Computed values

TaMoS4 [C2/m], sheet, 2 layers by LDA → DOS within ~0.2 eV of E_F 0.464 states/eV per atom
Ga2AlAs2Sb [No. 8], neutral gallium self-interstitial, pure-element reservoirs, 36-atom supercell by PBE (remark: doubtful) → ΔE_f 1.4 eV